First-principles data

Q: What does r²SCAN+rVV10 give for the reaction Mg(C5H5)2(g) + H* → MgC5H5* + C5H6(g) (exchange with a surface group; the molecule's C atom bonds to the surface group's H atom, and the rest of the molecule stays on the surface) at a surface N atom on H-covered InN(000-1) (H on three top atoms in four, 1.30 nm² cell) (remark: the saddle may be that of another motion)?
A: The TS distance between the C and H atoms that become bonded is 1.12 Å, the length of the shortest of 5 scissile Mg–C bonds in the TS geometry is 2.49 Å, the TS bond length r(Mg–C), longest of 5 bonds broken in the reaction is 4.22 Å, the TS bond length of the N–H bond that is cleaved is 2.08 Å and the lower bound on ν‡ (imaginary mode, absolute value) is 60 cm⁻¹.